First-principles data

When vanadium (V, which isn't a vacancy) on Zr's site in monoclinic ZrO2 (space group P21/c) (charge +2, spin 1/2, about C1 symmetry, nucleus: V with 6 O at 1.71 to 2.35 Å, part of the defect, 2.86 Å from the atom with the most spin) is calculated with HSE06 (remark: not checked against measurements; a lower, rearranged state exists), the C_Q(⁵¹V) is -4.37 MHz and the η_Q is 0.44.